Simulation summary

GaN (P63mc) with Sb on 6.25% of the N sites (2.7×10²¹ cm⁻³) (periodic array of neutral dopants, at the undoped r2SCAN lattice, no spin-orbit coupling) was studied in TASK on r2SCAN geometries (remark: not checked against measurements; the valence band edge is ill-defined), where its computed first moment of the lowest in-gap impurity band above the VBM equals 0.12 eV, its computed bottom of the lowest impurity band in the gap, above the valence band edge equals -0.59 eV, its computed EIB,top − E_VBM for the lowest in-gap impurity band equals 0.58 eV, its filling fraction of the lowest-lying in-gap impurity band equals 100 %, its Sb weight of the lowest impurity band in the band gap equals 34 % and its share on Sb's neighbours of the lowest impurity band in the gap equals 22 %.